Computed values

compound  symmetry  expt.  functional  result
MnTaO4  P-1  -  r2SCAN+U  density 7.51 g/cm³; energy above competing phases -4 meV/atom
ScNiGa2  Cmcm  -  r2SCAN meta-GGA  density 6.60 g/cm³; energy above competing phases -44 meV/atom; cohesive energy 4.28 eV/atom; states at Fermi level 0.36 per eV per atom
ScCu3Al2  P63/mmc  -  r2SCAN meta-GGA  density 5.53 g/cm³; energy above competing phases 36 meV/atom; cohesive energy 4.18 eV/atom; states at Fermi level 0.26 per eV per atom
BiAs  R3m  -  r2SCAN meta-GGA  density 8.23 g/cm³; energy above competing phases -33 meV/atom; cohesive energy 2.61 eV/atom; states at Fermi level 0.03 per eV per atom
Fe3AlSi2  P-3m1  -  r2SCAN meta-GGA  density 6.62 g/cm³; energy above competing phases 7 meV/atom; cohesive energy 4.77 eV/atom; states at Fermi level 0.50 per eV per atom
Rb16K7CuRh8Cl48  Cm  -  DFT (PBEsol)  density 2.80 g/cm³; energy above competing phases 11 meV/atom
Cu3SiS4  I-42m  -  r2SCAN meta-GGA  density 4.13 g/cm³; energy above competing phases -18 meV/atom; states at Fermi level 0.83 per eV per atom
Hf8PTe7Se32  C2/m  -  vdW-DF-cx  density 6.60 g/cm³; energy above competing phases 56 meV/atom; states at Fermi level 0.19 per eV per atom
ThBC  P4122  density 9.47 g/cm³ (from unit cell)  r2SCAN meta-GGA  density 9.29 g/cm³; energy above competing phases -24 meV/atom; cohesive energy 7.16 eV/atom; states at Fermi level 0.33 per eV per atom
Ni4Pt5  I4/mmm  -  r2SCAN+rVV10  density 16.89 g/cm³; energy above competing phases 1 meV/atom; cohesive energy 5.71 eV/atom; states at Fermi level 0.90 per eV per atom
Pb8ZrTi7O24  Pm-3m  -  HSE06 hybrid DFT  density 8.30 g/cm³; energy above competing phases 57 meV/atom
monoclinic Y2WO6  -  Y2WO6 (P21/m): density 6.63 g/cm³  r2SCAN meta-GGA  density 6.79 g/cm³; energy above competing phases -52 meV/atom; cohesive energy 7.02 eV/atom
BaGa2Sb2  Pnma  density 5.95 g/cm³ (orthorhombic, calculated from X-ray cell)  r2SCAN+rVV10  density 5.94 g/cm³; energy above competing phases -40 meV/atom; cohesive energy 3.44 eV/atom
Mo4N3  C2/m  -  r2SCAN meta-GGA  density 9.31 g/cm³; energy above competing phases 65 meV/atom; cohesive energy 5.67 eV/atom; states at Fermi level 0.34 per eV per atom
Rh3B  Pnma  -  r2SCAN meta-GGA  density 11.13 g/cm³; energy above competing phases 35 meV/atom; cohesive energy 5.81 eV/atom; states at Fermi level 1.23 per eV per atom
Pt2Cu  C2/m  -  r2SCAN meta-GGA  density 17.69 g/cm³; energy above competing phases 14 meV/atom; cohesive energy 5.23 eV/atom; states at Fermi level 0.72 per eV per atom